Within r2SCAN, tetragonal SrAl₂ThO₆ (space group P4/mmm, No. 123) is found to have a mass density of 7.30 g/cc and an energy relative to the most stable decomposition products of 40 meV per atom.
orthorhombic Cs₃Co₂O₅ (space group P2₁2₁2₁, No. 19) was studied in r²SCAN+U, where its mass density equals 5.00 g/cc and its energy relative to the most stable decomposition products equals 74 meV per atom.
Within r2SCAN, cubic Mg₃Pd₃Sn₄ (space group Im3̄m, No. 229) is found to have a mass density of 6.87 g/cc, a cohesive energy of 3.47 eV atom⁻¹ and a DOS at E_F of 0.25 per eV per atom.
Lu2Pd2Pb (space group P4/mbm) was studied in r2SCAN, where its mass density equals 12.02 g/cc, its energy relative to the most stable decomposition products equals -41 meV per atom, its cohesive energy equals 4.80 eV atom⁻¹ and its DOS at E_F equals 0.52 per eV per atom.
orthorhombic Li₂FeSiO₄ (space group Pmn2₁, No. 31) was studied in r2SCAN, where its mass density equals 3.29 g/cc, its energy relative to the most stable decomposition products equals 35 meV per atom and its cohesive energy equals 5.36 eV atom⁻¹.
Experimentally, CaMg(AsO4)F (C2/c) has a density of 3.77 g/cm³ (tilasite, single crystal). Within r2SCAN, CaMg(AsO4)F (space group C2/c) is found to have a mass density of 3.80 g/cc, an energy relative to the most stable decomposition products of -30 meV per atom and a cohesive energy of 5.09 eV atom⁻¹.
Within PBEsol, cubic MgNi₄Cu (space group F4̄3m, No. 216) is found to have a mass density of 7.52 g/cc and a DOS at E_F of 0.92 per eV per atom.
TlBaLaCuO5 (space group Aem2) was studied in r2SCAN, where its mass density equals 7.75 g/cc and its cohesive energy equals 4.99 eV atom⁻¹.
In the lab, CuGaS2 (I-42d) shows a density of 4.35 g/cm³ (gallite, calculated from X-ray cell). Within r2SCAN, chalcopyrite CuGaS₂ (space group I4̄2d, No. 122) is found to have a mass density of 4.41 g/cc, an energy relative to the most stable decomposition products of -69 meV per atom and a cohesive energy of 3.86 eV atom⁻¹.
Within r²SCAN+rVV10, NaMn2SbS (space group I41md) is found to have a mass density of 4.15 g/cc and a cohesive energy of 3.48 eV atom⁻¹.
monoclinic Ca₂FeCrO₆ (space group P2₁/c, No. 14) was studied in r2SCAN, where its mass density equals 4.47 g/cc, its energy relative to the most stable decomposition products equals 70 meV per atom, its cohesive energy equals 5.39 eV atom⁻¹ and its DOS at E_F equals 0.09 per eV per atom.
tetragonal La₂Pd₂Pb (space group P4/mbm, No. 127) was studied in r2SCAN, where its mass density equals 9.16 g/cc, its energy relative to the most stable decomposition products equals -40 meV per atom, its cohesive energy equals 4.68 eV atom⁻¹ and its DOS at E_F equals 0.54 per eV per atom.
In the lab, LaI3 (Cmcm) shows a density of 5.63 g/cm³ and a cohesive energy of 3.67 eV per atom (heats of formation). Within r2SCAN, tetragonal LaI₃ (space group I4/m, No. 87) is found to have a mass density of 4.11 g/cc, an energy relative to the most stable decomposition products of 30 meV per atom and a cohesive energy of 3.67 eV atom⁻¹.
tetragonal LiFeF₄ (space group I4₁md, No. 109) was studied in r²SCAN+U, where its mass density equals 3.58 g/cc and its energy relative to the most stable decomposition products equals -2 meV per atom.
Within r2SCAN, orthorhombic KHg₄ (space group Cmcm, No. 63) is found to have a mass density of 9.15 g/cc, an energy relative to the most stable decomposition products of 68 meV per atom, a cohesive energy of 0.70 eV atom⁻¹ and a DOS at E_F of 0.35 per eV per atom.
Within r²SCAN+rVV10, monoclinic K₂Ti₅O₈N₂ (space group C2/m, No. 12) is found to have a mass density of 3.80 g/cc, an energy relative to the most stable decomposition products of 32 meV per atom and a cohesive energy of 6.27 eV atom⁻¹.